{"compound": "tetragonal perovskite potassium niobate", "method": "DFT-HSE06", "remark": "doubtful: two programs disagree under PBEsol", "shortest center-to-vertex distance in the O coordination polyhedron [Å]": 1.816}
{"compound": "Sr2ScNbO6", "space_group": "C2/m, monoclinic", "method": "DFT-r2SCAN", "shortest center-to-vertex distance in the O coordination polyhedron [Å]": 1.988, "maximum first-shell bond length around oxygen [Å]": 2.096}